Simulation summary

Crystal & Space group & Case & Method & Result \\
\hline
orthorhombic ErRh4B4 & Ccce, #68 & - & DFT (r2SCAN) & formation energy -0.65 eV/atom \\
copper niobium selenide (CuNb$_{4}$Se$_{8}$) & C2/m, monoclinic & - & r2SCAN+rVV10 & energy of the cheapest swap of two unlike atoms 2.11 eV \\
barium palladium oxide (Ba$_{2}$PdO$_{3}$) & Immm, orthorhombic & - & DFT (r2SCAN) & magnetic moment 0.00 μB/atom \\
Mg$_{27}$Cd$_{8}$PoTe$_{36}$ & Pm, monoclinic & - & HSEsol & density 4.38 g/cm³; energy above competing phases 23 meV/atom \\
scandium ruthenium silicide (Sc$_{3}$Ru$_{2}$Si$_{3}$) & Cmcm, orthorhombic & - & DFT (r2SCAN) & shear modulus 79 GPa; Young's modulus 199 GPa \\
BaBiO$_{2}$Cl & Cmcm, orthorhombic & (130) slab & DFT (r2SCAN) & surface energy 0.38 J/m2 \\
Mg$_{9}$Zn$_{2}$As$_{4}$Te$_{5}$ & I-4m2, tetragonal & (103) slab & r2SCAN+rVV10 & surface energy 0.57 J/m2 \\
orthorhombic Al2YLuO6 & Pmn21, No. 31 & neutral Lu vacancy (VLu) & DFT (r2SCAN) & change of the net moment by a vacancy 3 μB \\